Simulation summary

1. Cu4Cd2SnSiS2Se6 [Cm], +3% uniaxial strain along [001], other dimensions held: HSE06 theoretical energy band gap 1.1 eV